DFT results

## initially bare Cu(100), after adsorbing 3.9 Br per nm², reaction 1/2 Br2(g) → Br(surface), 1.01 nm² cell
rev-vdW-DF2//r2SCAN+rVV10 results
remark: r2SCAN+rVV10 missed its lab check
ΔE_r averaged over coverage from 0 to this value: -2.02 eV
avg. reaction energy, initial coverage 1.0 nm⁻², final coverage as stated: -2.03 eV